Calculated properties

| crystal | system | functional | quadrupole coupling constant CQ(²⁷Al) [MHz] | spin density integrated over the atom's Voronoi cell [electrons] |
|---|---|---|---|---|
| corundum (Al2O3) | C-vacancy pair (C_Al–V_Al), charge +3, spin 5/2, about C1 symmetry, nucleus: Al with 6 O at 1.91 to 1.93 Å, part of the defect, 3.69 Å from the atom with the most spin | r2SCAN on HSE06 geometries | 2.98 | -0.001 |
| w-AlN | B-vacancy pair (B_Al–V_Al), charge -2, spin 1/2, about C1 symmetry, nucleus: Al with 4 N at 1.87 to 1.95 Å, 1.95 Å from the atom with the most spin | DD-PBE0 on HSE06 geometries | 6.12 | 0.002 |